First-principles data

Formula & Case & Method & Remark & Stable charge across the gap of amorphous In3GaZn2O8 [e] \\
\hline
V_O near the a-HfO$_2$/a-In$_3$GaZn$_2$O$_8$ interface & 5.1 Å into the amorphous HfO2 from interface 1 & HISS & one site in one model; shallow levels aren't counted; the defect moves or rebonds away from this site; a lower structure may be missing & 2 \\
Sn_In point defect close to the interface of amorphous Al$_2$O$_3$ on amorphous In$_3$GaZn$_2$O$_8$ & 6.6 Å into the amorphous In3GaZn2O8 from interface 1 & HSE06 & one site in one model; shallow levels aren't counted & 1 \\